r²SCAN predicts that the (102) Te2O5 surface (P21, monoclinic) has a surface energy per unit area of 0.75 J/m^2.